Computed values

[LDA] rhombohedral IrCo₃Si₄ (R3, #146), biaxially strained by -3% in the (0001) plane: computed bandgap = 0.00 eV
[PBE+D3] cubic K₂SeBr₆ (Fm3̄m, #225): computed bandgap = 1.55 eV
[PBE] orthorhombic Hf₂TiO₆ (Immm, #71), P = 2 GPa: mean atomic volume = 10.2 Å³ per atom
[HSE06@PBE] cubic BaSrHfPbO₆ (F4̄3m, #216): computed bandgap = 3.77 eV